With a fit to the RPA's screening (on r²SCAN's bands), we obtain for cristobalite-like germanium(IV) selenide (I-42d) a range-separation parameter of the model dielectric function of 1.18 Å⁻¹. With a fit to the RPA's screening (on r²SCAN's bands), we obtain for NH4In4Br5 (P-4) a range-separation parameter of the model dielectric function of 1.15 Å⁻¹. With a fit to the RPA's screening (on r²SCAN's bands), we obtain for HfGe4S6 (R3c) a range-separation parameter of the model dielectric function of 1.25 Å⁻¹. Calculations on TmAcSc2O6 (Pmc2_1) with a fit to the RPA's screening (on r²SCAN's bands) yield a range-separation parameter of the model dielectric function of 1.45 Å⁻¹.